Within PBEsol + SOC, orthorhombic Sb2Te in Cmcm, no. 63 is found to have a high-energy cut-off of the phonon spectrum of 18 meV.
monoclinic BaCO3 (barium carbonate) in C2/c, no. 15 was studied in r2SCAN, where its root-mean-square displacement of barium atoms along a at 298 K equals 0.109 angstrom, its rms displacement of Ba along the b axis at 298 K equals 0.100 angstrom, its Ba c-axis RMS displacement at 298 K equals 0.107 angstrom, its root-mean-square displacement of carbon atoms along a at 298 K equals 0.108 angstrom, its rms displacement of C along the b axis at 298 K equals 0.113 angstrom and its C c-axis RMS displacement at 298 K equals 0.112 angstrom.
Within r2SCAN, trigonal K2Pb2Ge2O7 in P-3, no. 147 (remark: without LO-TO splitting) is found to have a highest Γ-point phonon frequency of 885 cm^-1.
Within HSE06 + SOC, holes in hexagonal BaAgAs in P6_3/mmc, no. 194 is found to have a thermopower at 900 K for a doping level of 1e+18 cm⁻³ of 337 uV/K, a thermopower at 900 K for a doping level of 1e+19 cm⁻³ of 303 uV/K and a thermopower at 900 K for a doping level of 1e+20 cm⁻³ of 149 uV/K.
Within r2SCAN, hexagonal La3BeSbS7 in P6_3, no. 173 is found to have a La c-axis RMS displacement at 298 K of 0.114 angstrom, a 298 K rms displacement ⟨u_⊥c²⟩^(1/2) of lanthanum atoms of 0.099 angstrom, a Be c-axis RMS displacement at 298 K of 0.106 angstrom, a 298 K rms displacement ⟨u_⊥c²⟩^(1/2) of beryllium atoms of 0.110 angstrom, a Sb c-axis RMS displacement at 298 K of 0.103 angstrom and a 298 K rms displacement ⟨u_⊥c²⟩^(1/2) of antimony atoms of 0.101 angstrom.
monoclinic Ag3BiCd2O6 in C2/m, no. 12 was studied in r2SCAN + SOC (remark: The undoped crystal's own electrons and holes change the coefficient by 10 μV/K or more up to 10²¹ per cm³ at 300 K, up to 10²¹ at 600 K and up to 10²¹ at 900 K, and the second set's often at heavier doping and lower temperature too. Those values, of which some even have their sign reversed, hang on the overlap, and on giving electrons and holes the same relaxation time. r2SCAN can close a real gap. HSE06 gives these bands a gap of 0.76 eV), where its Seebeck coefficient S of the undoped material at room temperature equals 8 uV/K, its Seebeck coefficient S of the undoped material at 600 K equals -4 uV/K and its Seebeck coefficient S of the undoped material at 900 K equals -12 uV/K.
monoclinic Pb2ZrTiO6 (PZT 50/50) in Cm, no. 8 was studied in r2SCAN, where its max. EO coefficient rij equals 30.2 pm/V, its maximum electro-optic figure of merit n³r equals 404 pm/V and its highest n³r normalized by the relative permittivity in the field direction equals 7.33 pm/V.
Within r2SCAN + SOC, holes in stannite CuZn2InS4 in I-42m (remark: The undoped crystal's own electrons and holes change the coefficient by 10 μV/K or more up to 10¹⁸ per cm³ at 900 K, and the second set's often at heavier doping and lower temperature too. Those values hang on the gap, and on giving electrons and holes the same relaxation time. r2SCAN usually makes a gap too narrow. HSE06 gives these bands a gap of 2.04 eV) is found to have a thermopower at room temperature for a doping level of 1e+18 cm⁻³ of 610 uV/K, a thermopower at room temperature for a doping level of 1e+19 cm⁻³ of 414 uV/K, a thermopower at room temperature for a doping level of 1e+20 cm⁻³ of 231 uV/K and a thermopower at room temperature for a doping level of 1e+21 cm⁻³ of 98 uV/K.